DFT results

crystal; symmetry; system; method; result
Cu₂MoSe₄; P4̄2m; tantalum-for-molybdenum substitution; r²SCAN+rVV10 with HSE06 band edges; "unpaired electrons (charge 0) 1; unpaired electrons (charge -1) 0.00"
Li3BO3; P21/c; Co on Li's site, site 4e at 0.01 0.23 0.48; r²SCAN with HSE06 band edges; "unpaired electrons (charge +1) 3; unpaired electrons (charge 0) 2; unpaired electrons (charge -1) 1; unpaired electrons (charge -2) 0.00"